Calculated properties

When an orthorhombic (Pca2_1) Hf0.5Zr0.5O2(001) ferroelectric capacitor with W(110) electrodes at zero bias (8 cation monolayers, chemically ordered alloy, epitaxially strained bcc W, ideal abrupt monodomain, nonpolar reference cubic fluorite, Ti substituted for the electrode metal in the plane next to the film at the top interface, P pointing toward the bottom, away from the top interface) is calculated with RPBE on r2SCAN+rVV10 geometries (remark: not checked against measurements), the ΔΦB,n,top relative to the unmodified interface is -0.37 eV.